Q: What does MS-PBEl give for B$_7$Bi$_3$As$_2$Sb$_2$ [#160]?
A: The calculated E$_{gap}$ is 0.47 eV.

Task: estimate the HSE06 hybrid DFT result for Hg$_4$MgS$_2$Se$_3$ [#160].
Answer: calculated E$_{gap}$ 0.35 eV

Q: What does HSE06 hybrid DFT give for SiO2 [Cc] (+0.75% biaxial strain in the (001) plane)?
A: The calculated E$_{gap}$ is 7.39 eV.
Experimentally, unstrained SiO2 (phase not stated) has a band gap of 9.0 eV (indirect).

Task: estimate the HSE06 hybrid DFT result for Pb3Si3C8 [R3m] (on the lattice of Ge3Si3C8).
Answer: calculated E$_{gap}$ 0.00 eV

Q: What does DFT (PBEsol) give for Sr2Ca2As2Se [I4/mmm] (at 1 GPa)?
A: The calculated E$_{gap}$ is 0.50 eV.

Q: What does HSEsol give for the cesium thallium silver bromide CsTlAg$_2$Br$_4$ [#23]?
A: The calculated E$_{gap}$ is 3.30 eV.

Q: What does r²SCAN+D3(BJ) give for C$_7$H$_6$FN$_3$O$_4$S$_2$ [#1]?
A: The calculated E$_{gap}$ is 3.73 eV.

Task: estimate the HSE06 hybrid DFT result for the thallium lithium bismuth chloride TlLi$_2$BiCl$_6$ [#148].
Answer: calculated E$_{gap}$ 4.28 eV